DFT results

orthorhombic TiMoRuPt (No. 47) / PBEsol (remark: without LO-TO splitting) / maximum zone-center phonon frequency (no LO-TO splitting) 277 cm^-1